Compound & Case & Theory & Remark & Result \\
\hline
single He atom inserted into amorphous Ti$_{42}$Si$_8$N$_{50}$ & in one cell, at the most stable site, with nearby atoms N 2.40, N 2.48, N 2.53, N 2.60, N 2.65, Ti 2.66, Ti 2.89, Ti 3.03, Ti 3.18, Ti 3.19, Ti 3.20, Ti 3.26 Å away, without zero-point energy & DFT (r2SCAN) & not checked against measurements; a cell of the glass isn't fully settled; a learned potential made the glass & solution energy of helium at the most stable site per atom, w.r.t. He gas 0.48 eV \\
an extra O atom in amorphous Ti47N33O20 & in one cell, at the most stable site, with nearby atoms Ti 1.88, Ti 1.92, Ti 2.02, Ti 2.09 Å away, without zero-point energy & RPBE on rescaled r2SCAN geometries & not checked against measurements; a learned potential made the glass & incorporation energy per atom at the most stable site (triplet O$_2$ gas reference) -4.15 eV \\
single He atom inserted into amorphous WSi$_2$ & in one cell, at the most stable site, with nearby atoms Si 2.55, Si 2.64, Si 2.68, Si 2.69, Si 2.71, Si 2.73, Si 2.75, W 2.96, W 3.39, W 3.41, W 3.44, W 3.45, W 3.55, W 3.61, W 3.76 Å away, without zero-point energy & RPBE on rescaled r2SCAN geometries & not checked against measurements; a most stable site has a host atom moved to another place, and a lower one may have been missed; a learned potential made the glass & solution energy of helium at the most stable site per atom, w.r.t. He gas 1.19 eV \\
single S atom inserted into amorphous W$_2$N & one simulation cell, preferred (lowest-energy) site, with W at 2.31, 2.37, 2.46, 2.47, 2.53 Å, ZPE neglected & DFT (r2SCAN) & not checked against measurements; the glass itself settled at a site, which makes this unsure; a cell of the glass isn't fully settled; a most stable site has a host atom moved to another place, and a lower one may have been missed; a learned potential made the glass & incorporation energy per atom at the most stable site (triplet S$_2$ gas reference) -1.93 eV \\
an extra O atom in amorphous W2N & in one cell, at the most stable site, with nearby atoms W 2.08, W 2.22, W 2.30, W 2.37, W 2.46 Å away, without zero-point energy & RPBE on rescaled r2SCAN geometries & not checked against measurements; the glass itself settled at a site, which makes this unsure; a cell of the glass isn't fully settled; a most stable site has a host atom moved to another place, and a lower one may have been missed; a learned potential made the glass & incorporation energy per atom at the most stable site (triplet O$_2$ gas reference) -2.94 eV \\
single F atom inserted into amorphous Ru$_{72}$B$_{28}$ & one simulation cell, preferred (lowest-energy) site, with Ru at 2.16, 2.23, 2.31, 2.37, 2.58 Å, ZPE neglected & DFT (r2SCAN) & not checked against measurements; a most stable site has a host atom moved to another place, and a lower one may have been missed; a learned potential made the glass & solution energy E$_s$ per dissolved atom at the energetically preferred site, from F$_2$ gas -0.36 eV \\
single Cl atom inserted into amorphous Al$_{60}$Ti$_{40}$ & mean over sampled cells, zero-point vibrations neglected & DFT (r2SCAN) & not checked against measurements; a site's energy may be too low, if the glass itself settled; a most stable site has a host atom moved to another place, and a lower one may have been missed; the glass itself settled at a site, which makes this unsure; a learned potential made the glass & solution energy E$_s$ per dissolved atom at the energetically preferred site, from Cl$_2$ gas -0.72 eV \\
an extra F atom in amorphous Ir45Ta55 & in one cell, at the most stable site, with nearby atoms Ta 2.13, Ta 2.22, Ta 2.22 Å away, without zero-point energy & PBEsol on rescaled r2SCAN geometries & not checked against measurements; a site's energy may be too low, if the glass itself settled; a most stable site has a host atom moved to another place, and a lower one may have been missed; a learned potential made the glass & solution energy E$_s$ per dissolved atom at the energetically preferred site, from F$_2$ gas -2.33 eV \\
single N atom inserted into amorphous Ti$_{35}$Si$_{22}$N$_{43}$ & in one cell, at the most stable site, with nearby atoms Si 1.69, Ti 1.98, Ti 2.04, Ti 2.11 Å away, without zero-point energy & RPBE on rescaled r2SCAN geometries & not checked against measurements; a learned potential made the glass & solution energy E$_s$ per dissolved atom at the energetically preferred site, from N$_2$ gas -1.05 eV \\
an extra Ar atom in amorphous Ta4N5 & in one cell, at the most stable site, with nearby atoms Ta 2.57, N 2.67, N 2.90, N 2.92, N 2.93, Ta 2.94, Ta 3.15, Ta 3.21, Ta 3.23 Å away, without zero-point energy & RPBE on rescaled r2SCAN geometries & not checked against measurements; a most stable site has a host atom moved to another place, and a lower one may have been missed; a learned potential made the glass & solution energy of argon at the most stable site per atom, w.r.t. Ar gas 3.13 eV \\
single Cl atom inserted into amorphous W$_2$C & mean over sampled cells, zero-point vibrations neglected & PBEsol on rescaled r2SCAN geometries & not checked against measurements; a most stable site has a host atom moved to another place, and a lower one may have been missed; a site's energy may be too low, if the glass itself settled; a learned potential made the glass & solution energy E$_s$ per dissolved atom at the energetically preferred site, from Cl$_2$ gas 1.48 eV \\
single O atom inserted into amorphous Hf$_{41}$Si$_{11}$N$_{48}$ & one simulation cell, preferred (lowest-energy) site, with Hf at 2.13, 2.18, 2.21, 2.34, 2.35 Å, ZPE neglected & PBEsol on rescaled r2SCAN geometries & not checked against measurements; a learned potential made the glass & incorporation energy per atom at the most stable site (triplet O$_2$ gas reference) -4.17 eV \\